First-principles data

O vacancy near the SiO2/strained-Si0.75Ge0.25(001) interface, strain set by Si, 2.0 Å into the amorphous SiO2 from interface 1, total charge 0, reaction: Si-Si + NH3 → Si-NH2 + H-Si; r²SCAN + harmonic transition-state theory (remark: one path at one site in one model; an end point may not be fully relaxed; may include a change elsewhere in the stack; more than one step, with one saddle converged; only H's modes are counted, with one too many at the saddle; no tunnelling; not checked against measurements); kinetic isotope effect on the forward rate, hydrogen over deuterium (at 125 °C): 1.7; kinetic isotope effect on the forward rate, hydrogen over deuterium (at 400 °C): 1.3